First-principles data

formula  system  functional  remark  result
InAlP2 (P-4m2) with a substitutional Be concentration of 6.8×10²⁰/cm³ (6.25% of In lattice sites)  ordered alloy, periodic array of neutral dopants, at the undoped r2SCAN lattice, no spin-orbit coupling  r²SCAN  the same calculation in HSE06 missed its lab check  rigid-band optical effective mass of the undoped host along the c axis at the same hole density 0.747 m₀; optical mass m*_opt normal to c (undoped host, rigid bands, same hole concentration) 0.625 m₀
2H-MoSe2 (P63/mmc) with Br on 2.08% of the Se sites (6.7×10²⁰ cm⁻³)  bulk layered crystal, periodic array of neutral dopants, at the undoped r2SCAN+rVV10 lattice, no spin-orbit coupling  r2SCAN on r2SCAN+rVV10 geometries  the same calculation in HSE06 missed its lab check  cc component of the optical mass tensor for undoped host bands rigidly filled to the same electron density 0.611 m₀; optical mass tensor component normal to c for undoped host bands rigidly filled to the same electron density 0.715 m₀